nickel monosilicide (Pnma, orthorhombic), complex of one Si atom on an Ni site and one Ni vacancy
functional: RPBE
remark: the same calculation in r2SCAN missed its lab check on diffusion in compounds; a lower path may exist
migration barrier along c: 2.10 eV
activation energy for diffusion along c (formation + migration), stoichiometric crystal at 300 °C: 5.26 eV
E$_{m}$ (∥ c) from the lowest metastable minimum on the path: 2.00 eV

amorphous InGaZnO4 of low density (4.75 g/cm³), metal with a share of the trapped electrons at interstitial H (charge -1; with two electrons trapped on metals)
functional: r2SCAN ΔSCF
remark: not checked against measurements; a learned potential made the glass; without the cell's charged background, about 0.2 eV higher per unit of positive charge; some sites may ionize in a larger cell; some sites include a lasting rearrangement of the glass; most sites are probably less stable than at charge +1
mean In 3d binding energy of the 3 sites bound to 5 O minus that of all In atoms in the defect-free film: -0.64 eV

inward diffusion of O at the Al/Sc-terminated Al3Sc(111) surface, 1.1 O atoms/nm², from its most stable site up to 2.15 Å deep to that 2.15 to 4.3 Å deep
functional: BEEF-vdW + harmonic transition-state theory on rescaled rev-vdW-DF2 geometries and vibrations
remark: not checked against measurements
common logarithm of the first-order rate constant (s⁻¹) at 200 °C: 8.4
common logarithm of the first-order rate constant (s⁻¹) at 300 °C: 9.2
common logarithm of the first-order rate constant (s⁻¹) at 400 °C: 9.7

gaseous FeCpCl(CO), name: carbonylchloro(cyclopentadienyl)iron
functional: ωB97X-D3(BJ)
remark: a ground state's spin is unsure
zero-point energy: 2.575 eV

H–Ru pair (neutral atoms, isolated), lowest-lying state found, measured from the free-atom dissociation limit
functional: scalar-relativistic Hartree-Fock
remark: not checked against measurements
interatomic potential at 1.2 Å: 1.287 eV
interatomic potential at 1.3 Å: 0.100 eV

gas-phase DI channel e⁻ + GaClBr → 2e⁻ + GaBr⁺ + Cl
functional: ωB97M-V//ωB97X-D3(BJ)
remark: not checked against measurements
thermodynamic energy threshold E$_{thr}$ at 0 K: 11.63 eV

alpha-quartz silica (P3$_{2}$21, trigonal), Y-for-Si substitution (Y$_{Si}$), charge 0, spin 1/2, about C1 symmetry, nucleus: O with 1 Si at 1.58 Å and 1 Y at 2.07 Å, 2.83 Å from the atom with the most spin
functional: HSE06
¹⁷O A-tensor eigenvalue of smallest magnitude: -4.33 MHz
¹⁷O principal hyperfine coupling constant (middle by magnitude): -4.50 MHz
oxygen-17 hyperfine interaction tensor eigenvalue farthest from zero: -18.6 MHz
core-polarization contribution to the ¹⁷O isotropic hyperfine coupling constant: 3.66 MHz

H_i in a-In-Ga-Zn-O (In:Ga:Zn = 1:4:1), average of all samples
functional: HSE06 (relaxed in HSE06)
remark: a learned potential made the glass; the activation energy is too high, to judge by measurements
minimax barrier for long-range diffusion starting at the lowest-energy site, charge state +1: 1.46 eV

a proton bound to O at the 180° domain wall on (010) in polar orthorhombic (Pca21) ZrO2, with the tetragonal pattern reversed and the polar layers in register, which is locally Pbca, charge +1, defect at (0.25, 0.25, 0.25) of the non-polar parent's cell, 4-fold O site, one defect per 54 Å² of wall, wall moving with oxygen crossing the cation plane
functional: r2SCAN+rVV10
remark: not checked against measurements
domain-wall motion barrier without the defect, for the same wall area: 0.656 eV

amorphous In-Ga-Zn oxide (In:Ga:Zn = 4:1:1), O atom (neighbours In at 2.03 Å (which has 5 O), In at 2.09 Å (5 O), In at 2.19 Å (6 O); 2.68 Å from the defect) at an O vacancy (charge +2; the missing O was bonded to 3 In and 1 Ga; nearest metals Ga at 2.1 Å, In at 2.5 Å, In at 2.5 Å, In at 2.6 Å and Zn at 2.8 Å)
functional: r2SCAN with a full core hole
remark: such values missed their lab check; a learned potential made the glass
O K-edge XANES onset shift (same atom, with defect minus without): -0.53 eV
centre-of-gravity shift of the O K-edge absorption spectrum with respect to the same atom in the defect-free cell: -0.16 eV

H_i in a-In-Ga-Zn-O (In:Ga:Zn = 4:2:3), 168-atom supercell, sample 6, E$_{F}$ at the CBM, referenced to ½H$_{2}$
functional: HSE06
remark: a learned potential made the glass; not checked against measurements; includes a lasting rearrangement of the glass
defect formation energy at the lowest-energy site (q = -1, OH beside two trapped electrons): 0.27 eV

bare monoclinic HfO$_{2}$(001) substrate, ordered monolayer of the sulfonic acid C4H10O3S (R-SO3H → RSO3* + H*, R = butyl, H* on a surface anion)
functional: r2SCAN+rVV10 on rev-vdW-DF2 geometries
remark: not checked against measurements; a small difference, which magnifies errors; at one density or more, includes a rearrangement of the surface
differential reaction energy per molecule from 2.53 to 3.79 molecules/nm² (negative = favorable): -3.0 eV

single Ir adatom at a B-type step on Ir(111) with Ta in every other edge site
functional: transition-state theory on r2SCAN+rVV10
remark: this method missed its lab check on barriers; the added element's arrangement is assumed
Γ$_{hop}$ per path for step descent at 25 °C: 58000 s⁻¹
Γ$_{hop}$ per path for step descent at 100 °C: 1.9e+06 s⁻¹
Γ$_{hop}$ per path for step descent at 250 °C: 1e+08 s⁻¹
Γ$_{hop}$ per path for step descent at 400 °C: 9e+08 s⁻¹

reaction 2 MoOCl4(g) + 7/4 Si2H6(g) → MoSi2(s) + MoO2Cl2(g) + 3/2 SiCl4(g) + 21/4 H2(g)
functional: RPBE//rev-vdW-DF2
remark: this method missed its lab check, putting depositions too far uphill
reaction energy (electronic): -5.11 eV
ΔG at 200 °C with each gas at 1 bar: -7.13 eV
ΔG at 300 °C with each gas at 1 bar: -7.50 eV
ΔG at 400 °C with each gas at 1 bar: -7.88 eV

dissociation of FeBr$_{2}$(CO)$_{2}$ into FeBr(CO)$_{2}$ and Br in the gas phase
functional: r2SCAN-D4//ωB97X-D3(BJ)
remark: not checked against measurements; a ground state's spin is unsure
energy required to break the bond at T = 0 K: 2.57 eV

P21/c HfO$_{2}$ with 3.12% of the cations replaced by Mg, charge-balanced by O vacancies at 1.56% site concentration, ε$_{xx}$ = ε$_{yy}$ = -2% referred to the polar phase's (001) plane, this phase's own lowest-energy orientation, one SQS realization, Hf$_{31}$MgO$_{63}$
functional: PBEsol
remark: not checked against measurements
shortest cell edge in the pseudocubic setting: 4.915 angstrom
second-longest pseudocubic lattice parameter: 5.116 angstrom
longest pseudocubic lattice parameter: 5.345 angstrom

protonolysis reaction SiH$_{2}$Cl$_{2}$(g) + HN(CH$_{3}$)$_{2}$(g) → SiHCl$_{2}$N(CH$_{3}$)$_{2}$(g) + H$_{2}$(g)
functional: transition-state theory with Eckart tunneling on PW6B95-D3(BJ)//ωB97X-D3(BJ)
remark: the same calculation in ωB97M-V missed its lab check on rates
log10 of the high-pressure-limit rate constant (cm³ molecule⁻¹ s⁻¹) at 100 °C: -30.3
log10 of the high-pressure-limit rate constant (cm³ molecule⁻¹ s⁻¹) at 200 °C: -27.2
log10 of the high-pressure-limit rate constant (cm³ molecule⁻¹ s⁻¹) at 300 °C: -25.0
log10 of the high-pressure-limit rate constant (cm³ molecule⁻¹ s⁻¹) at 400 °C: -23.4

the gas-phase dissociation HfCp2Me2⁻ → HfCpMe2 + Cp⁻
functional: ωB97M-V//ωB97X-D3(BJ)
remark: not checked against measurements; more diffuse functions might bind the anion more; the ion is at best metastable
dissociation energy D_0: 2.61 eV

the reaction SiClF* → SiCl* + F* on Si-terminated Mo3Si(110)
functional: RPBE//rev-vdW-DF2
remark: not checked against measurements
energy change of the surface reaction, each species adsorbed on its own: -0.05 eV

gas-phase reaction [InF3]2 → 2 InF3
functional: r2SCAN-D4//PBE0-D3(BJ)
298 K dissociation enthalpy: 201.8 kJ/mol

Aurivillius-phase strontium bismuth tantalate (Cmc2$_{1}$, orthorhombic), interstitial H atom (H$_{i}$), under the most favourable growth conditions for the dopant, Δμ_H = -0.71 eV relative to the elemental phase
functional: r2SCAN with HSE06 band edges
remark: a lower state may be missing; not checked against measurements
defect formation energy ΔH$_{D}$,q (q = +1, E$_{F}$ = E$_{V}$): -2.10 eV
defect formation energy ΔH$_{D}$,q (q = -1, E$_{F}$ = E$_{V}$): 5.36 eV
energy of defect formation with the Fermi level at the gap centre: -0.22 eV

bare Ru(0001), reaction HfCl4 → HfCl3* + Cl* at a full inhibitor layer of 1,3-dimethylimidazol-2-ylidene (bound by IMe → C5H7N2* + ½ H2; 3.8 per nm²), 1.57 nm² cell
functional: r2SCAN+rVV10
remark: an unconfirmed saddle
Bader net atomic charge of the reacting Ru at the saddle point: 0.14 e
Bader net atomic charge of the reacting Hf at the saddle point: 2.25 e
Bader net atomic charge of the reacting Cl at the saddle point: -0.60 e

Mg-doped wurtzite ZnO with Mg on 66.7% of cation sites, (0001) film, biaxial strain ε = +1%, one Mg$_{32}$Zn$_{16}$O$_{48}$ quasirandom cell, no domain walls
functional: PBEsol
remark: not checked against measurements
elastic constant C$_{11}$: 189 GPa
elastic constant C$_{12}$: 104 GPa
elastic constant C$_{13}$: 98 GPa
elastic constant C$_{33}$: 130 GPa
elastic constant C$_{44}$: 51 GPa

non-crystalline In-Ga oxide of metal composition In:Ga = 1:1, O atom (bonded to 1 In and 2 Ga at 1.83 to 2.15 Å), pristine structure from quench run 1
functional: HSE06 on r2SCAN geometries
remark: such values missed their lab check; a learned potential made the glass
oxygen-17 quadrupolar coupling C_Q: 5.79 MHz

oxygen vacancy (V_O) in amorphous indium gallium zinc oxide with In:Ga:Zn = 2:1:2, independent structural model 2 with 161 atoms
functional: HSE06 + transition-state theory with r2SCAN prefactors
remark: a learned potential made the glass; not checked against measurements
activation energy for defect diffusion (charge +2, 100–400 °C): 1.38 eV
lg(D$_{0}$ / cm² s⁻¹), charge state +2, Arrhenius fit over 100–400 °C: -1.2

diamond cubic silicon, interstitial C atom complexed with an interstitial C atom (C$_{i}$–C$_{i}$), charge -1, spin 1/2, about Cs symmetry, nucleus: Si with 4 Si at 2.32 to 2.36 Å, 5.12 Å from the atom with the most spin, mean of 2 alike
functional: DD-PBE0 on HSE06 geometries
site spin magnetisation (Voronoi-cell integration): 0.016 electrons

In-Ga-Zn oxide (amorphous, 2:1:3 metal atomic ratio), O atom (bonded to 1 In and 3 Zn; 3.05 Å from the defect) at an O vacancy holding two H (charge 0; as two H on metals; the missing O was bonded to 1 In and 2 Zn; nearest metals Zn at 2.2 Å, In at 2.2 Å, Zn at 2.4 Å, In at 2.9 Å and Zn at 3.2 Å)
functional: HSE06 on r2SCAN geometries
remark: such values missed their lab check; a learned potential made the glass; the sign means little, as η is near 1
oxygen-17 quadrupolar coupling C_Q: 1.68 MHz

interstitial O in amorphous Ga-Zn oxide (Ga:Zn = 2:1), at a site where it rests at charge 0 as a peroxide ion, with O bonded to Ga at 2.06 Å, Ga at 2.22 Å, and O bonded to Ga at 1.95 Å, Ga at 2.08 Å, Fermi level at the conduction band minimum, against ½O2
functional: DD-PBE0
remark: a learned potential made the glass; not checked against measurements, and a related check on crystals missed; one site in one model
formation energy of the defect in the 0 charge state: 1.31 eV
formation energy of the defect in the -2 charge state: -2.67 eV

the gas-phase dissociative ionization e⁻ + B(OH) → B + OH⁺ + 2 e⁻
functional: r2SCAN-D4//ωB97X-D3(BJ)
remark: not checked against measurements
thermodynamic energy threshold E$_{thr}$ at 0 K: 19.63 eV

amorphous In-Ga-Zn oxide (In:Ga:Zn = 10:1:1), O atom (bonded to 2 In and 1 Ga; to 2 In, 1 Ga and 1 Zn without the defect; 3.08 Å from the defect) at an O vacancy (charge 0; the missing O was bonded to 3 In; nearest metals In at 2.0 Å, In at 2.1 Å, In at 2.3 Å, In at 2.9 Å and Zn at 3.2 Å)
functional: LAK on r2SCAN geometries
remark: such values missed their lab check; a learned potential made the glass; it may ionize in a larger cell
oxygen-17 quadrupolar coupling C_Q: 4.08 MHz

SrCu$_{2}$As$_{2}$ (I4/mmm, tetragonal), DFT-r2SCAN optimised crystal structure
functional: PBEsol + Boltzmann transport with a constant mean free path
remark: not checked against measurements
transverse ordinary magnetoresistance Δρ/ρ$_{0}$ (three-axis mean, B × mean free path = 100 T·nm): 1.6 %
transverse ordinary magnetoresistance Δρ/ρ$_{0}$ (three-axis mean, B × mean free path = 1000 T·nm): 39 %
longitudinal orbital magnetoresistance Δρ/ρ at Bℓ = 100 T nm, averaged over three axes: 0.56 %
longitudinal orbital magnetoresistance Δρ/ρ at Bℓ = 1000 T nm, averaged over three axes: 10 %

Br atom transfer from adsorbed AlH(CH$_{3}$)Br to the Al-terminated Al$_{3}$Ti(110) surface, leaving AlH(CH$_{3}$)*
functional: RPBE//rev-vdW-DF2
remark: this method puts whole depositions too far uphill
energy change of the surface reaction, each species adsorbed on its own: 0.08 eV